| crystal | symmetry | system | theory | remark | result |
|---|---|---|---|---|---|
| oxygen dangling bond (two hafnium neighbors) with added hydrogen close to the interface of amorphous HfO2 on single-layer MoS2 | - | z = 1.2 Å into amorphous HfO2, with z = 0 at interface 1 | HSE06+D3(BJ) | one site in one model; a lower structure may be missing; not checked against measurements | H binding energy at fixed charge state q = 0 (free-atom reference, positive = bound) 5.27 eV; passivation energy relative to a free H atom (positive for binding), E_F at the valence-band edge of monolayer MoS2 4.76 eV; passivation energy relative to a free H atom (positive for binding), mid-gap Fermi level of monolayer MoS2 4.27 eV; binding energy relative to a free H atom, positive if bound, Fermi level at the conduction-band bottom of 1L MoS2 3.21 eV |
| heavily phosphorus-doped Si3Ge (P-4m2, doping concentration 3.8 × 10²⁰ cm⁻³, 1.04% of the Si sublattice) | - | ordered alloy, neutral dopants repeated periodically, site with 4 Si neighbors, r2SCAN lattice constants of the undoped host, site symmetry -42m, SOC neglected | r2SCAN | not checked against measurements; another form is close in energy, and other methods may prefer it | ΔE_V on doping (host-core aligned) -0.025 eV; spectral weight retained by the valence band edge 99 %; P-projected weight of the valence-band edge 0.5 %; shift of the conduction band minimum on doping, referenced to the host atomic cores -0.023 eV; retained spectral weight at the conduction band minimum (CBM) 100 %; P-projected weight of the conduction-band edge 0.7 % |
| amorphous InGaZnO_x (In/Ga/Zn molar ratio 1/3/2) | - | In atom (with a share of the trapped electrons; neighbours O at 2.15, 2.16 and 2.35 Å; nearest metal Ga at 2.74 Å; 1.79 Å from the defect) at an O vacancy (charge 0; the missing O was bonded to 1 In and 2 Ga; nearest metals Ga at 1.8 Å, In at 1.8 Å, Ga at 2.8 Å, Ga at 3.3 Å and Zn at 3.3 Å) | r²SCAN ΔSCF | not checked against measurements; a learned potential made the glass | core-electron binding energy shift ΔCEBE of In 3d from the In mean in the defect-free film -0.25 eV |
| reaction 3 MoI4(g) + 2 SiH3N(CH3)2(g) → Mo3Si(s) + SiI4(g) + 2 CH3NCH2(g) + 8 HI(g) | - | - | CCSD(T) with measured sublimation enthalpies and rev-vdW-DF2's formation energy of the solid | - | enthalpy change of the reaction at 298 K -1.19 eV |
| h-BN | P63/mmc | Be on B's site next to Si on B's site, at the measured lattice, charge -1, spin 1/2, about C1 symmetry, nucleus: N with 3 B at 1.44 to 1.45 Å, 3.78 Å from the atom with the most spin | PBEsol on HSE06 geometries | this charge is never the stable one | isotropic part of the nitrogen-14 hyperfine tensor 2.64 MHz; ¹⁴N dipolar HFCC A_dip (A∥ = A_iso + 2A_dip) 0.38 MHz; ¹⁴N nuclear quadrupole coupling constant 0.12 MHz; site spin magnetisation (Voronoi-cell integration) 0.011 electrons |
| indium zinc oxide (amorphous, 5 In per 1 Zn) | - | Zn atom (bonded to 5 O; to 4 O without the defect; 2.69 Å from the defect) at an O vacancy with one H 2.8 Å away (charge -1; as H on metal; the missing O was bonded to 2 In and 1 Zn; the metals nearest to the vacant site are In at 1.8 Å, Zn at 1.9 Å, In at 2.5 Å, Zn at 2.7 Å and In at 3.6 Å) | r2SCAN | not checked against measurements; a learned potential made the glass; it may ionize in a larger cell; metals trap two of the electrons, and in HSE06 such forms are almost never as stable as charge +1; without the cell's charged background, about 0.2 eV higher per unit of positive charge; with the core hole its sign may differ | initial-state Zn 1s core-level shift (CLS) from the mean Zn binding energy in the defect-free film 0.02 eV; initial-state ΔBE(Zn 1s) vs. the same atom without the defect 0.13 eV |
| Ca-Sn co-doped wurtzite GaN with 4.17% Ca and 4.17% Sn on the cation sites | - | fully relaxed, single Ga44Ca2Sn2N48 SQS, single domain | r2SCAN | not checked against measurements | C11 332 GPa; C12 128 GPa; C13 98 GPa; C33 356 GPa; C44 89 GPa |
| sapphire (Al2O3) | - | P(O) center, q = +5, off-site relaxation to a geometry resembling P_i + neighboring vacancy | r²SCAN + T-matrix | not checked against measurements; the defect's scattering is probably a little low; a charged defect's resonance can depend on the cell's size | lowest resonance frequency of phonon scattering from scattering phase shifts, sharp and broad resonances alike 3.9 THz |
| wurtzite AlN | P6_3mc, No. 186 | Pt(Al) center, spin state with total moment 2 μB for defect charge -1 and 1 μB for defect charge -2 | r²SCAN + one-dimensional multiphonon theory with HSE06 coupling | from an extrapolated curve; such values missed their lab check badly, and real capture can be far faster | direct NMP electron capture cross section, 300 K, charge state -1 1.3e-22 cm² |
| gas-phase dissociative ionization e⁻ + LaCl2(NEt2) → LaCl(NEt2) + Cl⁺ + 2 e⁻ | - | - | B2GP-PLYP-D3(BJ)//ωB97X-D3(BJ) | not checked against measurements | thermochemical threshold at 0 K 18.22 eV |
| MgZnO2 (Pmc21) with Sn replacing 12.5% of the Zn atoms, i.e. 2.6×10²¹ Sn atoms per cm³ | - | ordered alloy, neutral dopants in a periodic supercell, undoped r2SCAN lattice parameters, without SOC | r2SCAN | not checked against measurements; the host is distorted throughout the cell | calculated mean position of the second-lowest impurity band in the band gap with respect to the valence band top 1.52 eV; calculated bottom of the second-lowest impurity band in the gap above the valence band edge 1.06 eV; calculated maximum energy of the second-lowest defect band in the gap above the VBM 1.69 eV; electron occupancy of the next-to-lowest impurity band in the gap 100 %; Sn projection of the second impurity band up from the bottom of the gap 26 %; Sn-neighbor share of the second-lowest in-gap impurity band 50 % |
| lanthanum and scandium co-doped monoclinic ZrO2 (P21/c) on 6.25% and 6.25% of cation sites respectively, with 3.12% of O sites vacant for charge compensation | - | no applied stress, one SQS realization with cell contents Zr28La2Sc2O62 | r2SCAN | not checked against measurements | calculated energy gap (counting any defect levels) 4.19 eV |
| ZrSiO4 | I4_1/amd, No. 141 | V(Si)–P(Si) complex, charge 0, spin 1/2, about Cs symmetry, nucleus: Zr with 8 O at 2.11 to 2.26 Å, 2.15 Å from the atom with the most spin | HSE06 | the isotropic part is numerically unsure by about 3 MHz; the isotropic part lacks core polarization | ⁹¹Zr hyperfine interaction tensor eigenvalue closest to zero 4.16 MHz; ⁹¹Zr hyperfine interaction tensor eigenvalue of second-largest magnitude 5.33 MHz; largest-magnitude principal value of the ⁹¹Zr hyperfine tensor 5.47 MHz |
| SiH2CH3 adsorbed on Ru/Si-terminated CsCl-type RuSi(110) precovered with 8.2 CH3 per nm² | - | supercell area of 0.97 nm² | rev-vdW-DF2 | the surface itself rearranges; the layer rearranges into a higher form than its reference, and a lower one may exist | net charge of the adsorbed species by Bader analysis 0.19 e; work-function difference between the surface with and without the adsorbate -0.47 eV; maximum harmonic vibrational wavenumber of the adsorbate 3015 cm^-1 |
| indium zinc oxide (amorphous, 2 In per 1 Zn) | - | In atom (with a share of the trapped electrons; neighbours O at 2.14, 2.15, 2.15 and 2.21 Å; nearest metal In at 2.73 Å; 2.3 Å from the defect) at an O vacancy holding one H (charge -1; as H on metal; the missing O was bonded to 3 In; nearest metals In at 1.7 Å, In at 2.3 Å, In at 2.5 Å, In at 3.0 Å and In at 3.0 Å) | r2SCAN | a learned potential made the glass; the structure isn't a minimum in HSE06; it may ionize in a larger cell; metals trap two of the electrons, and in HSE06 such forms are almost never as stable as charge +1 | increase in s-electron count within the atomic sphere relative to the same atom without the defect 0.10 |
| indium gallium oxide (amorphous, 2 In per 1 Ga) | - | In atom (bonded to 5 O; 2.76 Å from the defect) at interstitial H (charge -1; as a hydroxyl; nearest metals In at 2.8 Å, In at 2.8 Å, In at 3.0 Å, In at 3.0 Å and In at 3.2 Å) | r2SCAN | such values missed their lab check, which had only other elements; a learned potential made the glass; metals trap two of the electrons, and in HSE06 such forms are almost never as stable as charge +1; includes a lasting rearrangement of the glass | indium-115 quadrupolar coupling C_Q -216 MHz; asymmetry parameter η of the electric field gradient tensor 0.87 |
| bare Pt(111) | - | ordered monolayer of the alcohol C10H5F17O (R-OH → RO* + ½ H2, R = 1H,1H,2H,2H-perfluorodecyl), 3 molecules per nm², 1 per cell | rev-vdW-DF2 | this kind of calculation missed its lab check | z_max(molecules) − z_max(uncoated surface), excluding H atoms 12.1 Å |
| Zn_Hf point defect in suspended monolayer 1T-HfS2 | - | - | HSE06 | a lower bound, as the guest's own compounds aren't counted; not checked against measurements | neutral-state formation energy at Hf-rich chemical potentials, with hexagonal close-packed zinc as the Zn source 5.60 eV; neutral-state formation energy at S-rich chemical potentials, with hexagonal close-packed zinc as the Zn source 0.28 eV |
| gallium zinc oxide (amorphous, 1 Ga per 2 Zn) | - | O atom (bonded to 4 Zn; 3.53 Å from the defect) at an O vacancy holding two H (charge 0; as two H on metals; the missing O was bonded to 1 Ga and 3 Zn; nearest metals Ga at 1.7 Å, Zn at 2.2 Å, Zn at 2.4 Å, Zn at 2.5 Å and Zn at 3.3 Å) | LAK on r²SCAN geometries | such values missed their lab check; a learned potential made the glass; includes a lasting rearrangement of the glass | ¹⁷O quadrupole coupling constant (C_Q) 2.91 MHz |
| Re_Mo+O_Te complex, two substituents on neighbouring sites, in isolated free-standing monolayer 2H-MoTe2 | - | - | rev-vdW-DF2 | not checked against measurements | formation energy when neutral (from hcp Re, O2 gas, bcc Mo and solid Te) -0.37 eV |
| 180° (100) wall between ferroelectric domains of Pca21 orthorhombic Hf0.5Zr0.5O2 | - | with the tetragonal pattern kept and the polar layers shifted by half a cell, cations ordered in planes that alternate along c | r²SCAN+rVV10 | not checked against measurements; the functionals may have ended in unlike forms of the wall | domain wall energy 434.1 mJ/m² |
| amorphous InGaZnO_x (In/Ga/Zn molar ratio 2/1/1) | - | Ga atom (bonded to 4 O at 1.81 to 1.95 Å) (the higher in coupling of 2 such), pristine structure from quench run 8 | r²SCAN with semicore states | such values missed their lab check; a learned potential made the glass | ⁷¹Ga NMR quadrupolar coupling parameter C_Q 24.7 MHz |
| Si(100)-(2×1), with one Cl on each dimer atom | - | etch step (*Ge)(*Si)(*SiCl)SiCl + Cl2(g) → (*Si)(*SiCl)SiCl2 + *GeCl (Cl2 breaking the Si-Ge back bond; Ge in place of one of the site's Si neighbours), 1.18 nm² cell | r²SCAN+rVV10 | not checked against measurements | E_ads = E(surface + reactant) − E(surface) − E(reactant) -0.19 eV; reaction energy ΔE_r (product relative to isolated reactants) -1.37 eV |
| interstitial nitrogen just below the Al/Ni-terminated (110) surface of NiAl | - | 7 N* per cell, areal density 10.0 nm⁻², weakest-binding one moved to its minimum-energy site in the first 2.15 Å under the surface, other N* staying adsorbed | RPBE on rescaled rev-vdW-DF2 geometries | the same calculation in rev-vdW-DF2 missed its lab check on pure metals; the layer reconstructs the surface, and other reconstructions may be lower; reference state: metastable, as a structure with a displaced host atom lies over 1 eV lower | energy relative to the N adatom 0.82 eV |
| amorphous InGaZnO_x (In/Ga/Zn molar ratio 2/1/3) | - | Zn atom (bonded to 4 O; 3.79 Å from the defect) at an O vacancy with one H 2.2 Å away (charge -1; as H on metal; the missing O was bonded to 1 Ga and 2 Zn; the metals nearest to the vacant site are In at 1.6 Å, In at 1.8 Å, Ga at 2.5 Å, Zn at 2.6 Å and Zn at 3.2 Å) | r2SCAN | such values missed their lab check; a learned potential made the glass; the structure isn't a minimum in HSE06; metals trap two of the electrons, and in HSE06 such forms are almost never as stable as charge +1; includes a lasting rearrangement of the glass | ⁶⁷Zn quadrupole coupling constant (C_Q) 27.6 MHz; asymmetry parameter η of the electric field gradient tensor 0.76 |
| HfN | Fm-3m, No. 225 | free-standing (111) nanofilm (thickness 1.69 nm), thickness 13 atomic layers, two Hf-terminated surfaces, T = 300 K, I ∥ [1-21] | RPBE on rescaled r²SCAN geometries | not checked against measurements; functionals differ widely on its moments; another spin state competes | ballistic conductance normalised to width 14.0 G₀/nm; ballistic conductance per unit area 0.637 ×10¹⁵ S/m²; conductance per unit cross section relative to bulk in the ballistic limit 0.561; conductivity relative to bulk at the same constant relaxation time 0.292; majority-spin fraction of the ballistic conductance 44 % |
| freestanding Hf0.5Zr0.5O2 membrane with (101) faces and 6 cation layers, derived from the tetragonal P42/nmc polymorph | - | indexed on a 3.6 × 3.6 × 5.2 Å cell, Hf and Zr in alternate planes, with 2 H2O taken up on each face, doped with 1 Si for Hf per 45 Å² cell, dopants in the second cation layer at the face with the higher vacuum level before doping | r²SCAN on r²SCAN+rVV10 geometries | the same calculation in r2SCAN+rVV10 missed its lab check | ΔE_seg of Si from the film centre (favourable if < 0) -0.421 eV per Si |
| N2H4* → NH2NH* + H* on Mo(110) precovered with 5.3 Cl/nm² | - | supercell area of 1.12 nm² | harmonic transition-state theory on RPBE//rev-vdW-DF2 | the layer rearranges into a higher form than its reference, and a lower one may exist | decadic logarithm of the forward rate coefficient in s⁻¹ at 200 °C 6.9; decadic logarithm of the forward rate coefficient in s⁻¹ at 300 °C 8.0; decadic logarithm of the forward rate coefficient in s⁻¹ at 400 °C 8.8; 300 °C reverse rate constant per site at unit coverages, log10(k/s⁻¹) 0.0 |
| gallium zinc oxide (amorphous, 5 Ga per 1 Zn) | - | Ga atom (bonded to 4 O; 3.31 Å from the defect) at interstitial H (charge -1; as H on metal; nearest metals Ga at 1.7 Å, Zn at 1.7 Å, Ga at 3.0 Å, Ga at 3.1 Å and Ga at 3.2 Å) | LAK on r²SCAN geometries | such values missed their lab check; a learned potential made the glass; usually not the lowest form at this charge; includes a lasting rearrangement of the glass | ⁷¹Ga NMR quadrupolar coupling parameter C_Q -18.2 MHz |
| β-Si3N4(10-10) with 4.5 NH2 and 4.5 NH per nm², after replacing 4.5 NH2 per nm² by F | - | 1.32 nm² supercell | RPBE//r²SCAN+rVV10 | - | surface-modification-induced change in vacuum level relative to the electrostatic potential at the slab center 1.73 eV |
| reaction IrO(EtCp)* → IrO* + (EtCp)* on Ir(100) | - | - | harmonic transition-state theory on RPBE//rev-vdW-DF2 | - | 300 °C reverse rate constant per site at unit coverages, log10(k/s⁻¹) -3.0 |
| the reaction SiHN(CH3)2* → SiN(CH3)2* + H* on Ni/Si-terminated NiSi(010) (axes b < a < c) | - | - | RPBE//rev-vdW-DF2 | - | E_a from the adsorbed reactant 0.35 eV |